{"compound": "orthorhombic Hf2 O8 Ti1 V1", "space_group": "Pmmm, #47", "system": "with the lattice vectors of TiHf₂NbO₈", "method": "PBE", "magnetic moment [μB per atom]": 0.1}
{"compound": "InGaPAs", "space_group": "P3m1", "method": "LDA", "volume [Å³ per atom]": 24}